Simulation summary

| Compound | System | Theory | Remark | Log10 of the uptake rate on Mo(110) over that on dried SiO2 (250 °C) | Log10 of the uptake rate on Mo(110) over that on dried SiO2 (400 °C) |
|---|---|---|---|---|---|
| bare Mo(110) versus dried amorphous SiO2, with strained, exposed Si and 1.4 free OH per nm² | initial uptake of MoCl5 with no inhibitor, at 10 Pa precursor | transition-state theory on rev-vdW-DF2//r²SCAN+rVV10 (no better than guessing on published processes) | this method missed its lab check on sticking probabilities; first steps on ideal surfaces, not a film's selectivity; one patch of a glass that a learned potential made; the slab has a lower form; this approach missed its lab check on selectivity; uptake on Mo(110) may be too high; uptake on dried SiO2 may be too high | 0.0 | 0.0 |